monoclinic Li4Ni3O16Sb2Sn3 (Cm) / r2SCAN+U / calculated smallest direct gap: 1.30 eV
orthorhombic Mg2SSe2Zn (Cmc21) / HSE06+D3 / calculated smallest direct gap: 3.71 eV / calculated Eg^SOC: 3.62 eV / theoretical density: 3.65 g/cm^3 / decomposition energy ΔEd (compound minus competing phases): 88 meV atom⁻¹
Ca4Bi2O (I4/mmm) / hybrid DFT (HSE06) / calculated smallest direct gap: 1.73 eV / calculated Eg^SOC: 0.86 eV
monoclinic stannous phosphite (SnHPO3) (P21/c) / hybrid DFT (HSE06) / calculated smallest direct gap: 4.73 eV
Co2Sn3S3 (R-3) / hybrid DFT (HSE06) / calculated smallest direct gap: 1.23 eV / calculated Eg^SOC: 0.99 eV
tetragonal Ga2SeSi (I-42d) / hybrid DFT (HSE06) / calculated smallest direct gap: 1.86 eV / calculated Eg^SOC: 1.67 eV
rhombohedral ordered Cs2K0.5Li0.5GaF6 (R-3m) / hybrid DFT (HSE06) / calculated smallest direct gap: 8.85 eV
tetragonal GeRb2Te4Zn (I-42m) / HSE06+D3 / calculated smallest direct gap: 1.51 eV / calculated Eg^SOC: 0.85 eV / theoretical density: 5.40 g/cm^3 / decomposition energy ΔEd (compound minus competing phases): -23 meV atom⁻¹
chalcopyrite zinc tin diarsenide / hybrid DFT (HSE06) / calculated smallest direct gap: 0.76 eV / calculated Eg^SOC: 0.64 eV [expt.: band gap 0.7 eV, band gap 0.73 eV (chalcopyrite, at Γ)]
6H-Ba3CaO9Ru2 / hybrid DFT (HSE06) / calculated smallest direct gap: 2.74 eV
tetragonal BCu2InS4 (I-42m) / DFT (r2SCAN) / calculated smallest direct gap: 0.60 eV
tetragonal Mo2O6V (P42/mnm) / hybrid DFT (HSE06) / calculated smallest direct gap: 0.44 eV